DFT results

With vdW-DF-cx, we obtain for a (010)-oriented surface of Ag3In2BiO6 (space group No. 12) (film thickness 5.1 Å) (remark: doubtful: it includes the strain energy of another functional's geometry) a surface energy γ of 1.11 J/m^2.